First-principles data

[M06-SX] Ta2W2Ru (I4/mmm): theoretical Eg = 0.00 eV
[LDA] Al2CdZr (No. 123), at the lattice parameters of ZrGaAl2: N(E) within ~0.2 eV of EF = 0.245 states/eV per atom, ⟨vF⟩ = 8.162 10⁵ m/s
[r²SCAN] AlCo2Si2 (No. 164): bulk modulus B0 = 197 GPa
[r²SCAN] SnGaFe (No. 47) (remark: not the ground state; doubtful): volume = 16.9 Å^3/atom
[r2SCAN+D3(BJ)] Pt3V2S4Se6 (No. 156), under biaxial strain of +1.5% in the (0001) plane: volume = 20.1 Å^3/atom
[r²SCAN] Ti2Rh (I4/mmm), +3% uniaxial strain along [001], other dimensions held: N(E) within ~0.2 eV of EF = 0.442 states/eV per atom, ⟨vF⟩ = 4.305 10⁵ m/s, strain-induced change in total energy = 9.935 meV per atom, uniaxial stress (tension positive) = 6.728 GPa
[TM] Ba3Sr2CaPd3Ag3 (C2), -1% biaxial strain in the (100) plane: theoretical Eg = 0.00 eV
[rev-vdW-DF2] TiSe2 (P63mc), at 4 GPa: N(E) within ~0.2 eV of EF = 0.354 states/eV per atom, relative enthalpy ΔH vs. the R-3m polymorph = -59.10 meV per atom
[AM05] ordered Mg0.5Cd0.5Se (No. 8): theoretical Eg = 1.59 eV
[LDA+U] CuCs5O2Te (No. 123): electron band mass = 0.45 m_e
[r²SCAN] PdCs2H6 (No. 225): bulk modulus B0 = 13 GPa
[r2SCAN+rVV10] NbVO5 (No. 129), uniaxially strained by +1.5% along [100], zero transverse strain (remark: doubtful): electron band mass = 1.52 m_e
[PBEsol] AlCu5Mn (No. 123) (remark: not the ground state): density ρ = 7.208 g/cm^3, average nearest-neighbor distance ⟨dNN⟩ = 2.490 angstrom, unit-cell edge length a = 3.508 angstrom, length of lattice vector c = 7.481 angstrom, Cu-site bond distance averaged over the first neighbor shell = 2.608 angstrom
[mBEEF] HfTaAl (P63/mmc): volume = 17.7 Å^3/atom
[r2SCAN+SOC] GaIn2La6Ge (No. 22): N(E) within ~0.2 eV of EF = 0.662 states/eV per atom
[HSE06] LiLuPtGe (F-43m): volume = 16.6 Å^3/atom
[vdW-DF-cx] Zn4Pd5Ta (No. 123): N(E) within ~0.2 eV of EF = 0.335 states/eV per atom
[PBEsol+SOC] Co2Pt (No. 227), all spins aligned parallel: magnetic moment = 1.26 μB per atom
[GFN1-xTB (tight binding)] ordered Ga0.8Al0.2P0.6As0.4 (No. 44): elastic Debye temperature θD = 348.0 K
[DD-RSH-CAM+SOC] PdTlCsSe2 (No. 44): theoretical Eg = 1.20 eV
[SCAN] TiBi2SrO6 (No. 146): directionally averaged hole effective mass (harmonic mean) = 2.616 m_e, median optical transition energy = 5.760 eV
[rVV10] CFN (Imm2), at 2 GPa: electron band mass = 0.79 m_e
[rVV10] TaNb2Se6H3 (Cc): electron band mass = 0.64 m_e
[HISS] Sr2CuPBi (No. 11): theoretical Eg = 0.00 eV
[r2SCAN+D3(BJ)] GaTa2Se2 (No. 166), under biaxial strain of +1.5% in the (0001) plane: N(E) within ~0.2 eV of EF = 0.436 states/eV per atom, strain-induced change in total energy = 4.671 meV per atom, direction-averaged in-plane stress σip (positive for tension) = 2.470 GPa
[SevenNet-l3i5+D3(BJ) (machine-learned potential)] ferroelectric orthorhombic HfO2, +3.38% shear deformation between [010] and [001]: strain-induced change in total energy = 3.279 meV per atom, shear stress = 2.798 GPa
[r²SCAN] InYBi2O6 (No. 7), +2.4% (001) biaxial strain, out-of-plane dimension fixed: strain-induced change in total energy = 12.68 meV per atom, direction-averaged in-plane stress σip (positive for tension) = 5.788 GPa
[PET-OMat-S (machine-learned potential)] NiPt4CrP (No. 123): ΔHf = -0.30 eV per atom
[HSE06] Au2SrSiS4 (No. 23): unit-cell edge length a = 6.251 angstrom, b-axis length = 7.470 angstrom, length of lattice vector c = 8.358 angstrom, density ρ = 5.428 g/cm^3, average nearest-neighbor distance ⟨dNN⟩ = 2.300 angstrom
[r2SCAN+D3(BJ)] C8H28F6N2O4V2 (No. 2), at a pressure of 2 GPa: lowest q = 0 optical phonon frequency ν_opt (minus sign if imaginary) = 50.85 1/cm
[PBEsol] Ni2Fe5Mn (No. 139): volume = 11.0 Å^3/atom
[r²SCAN] Ni2PdHf3 (No. 123) (remark: doubtful): volume = 16.6 Å^3/atom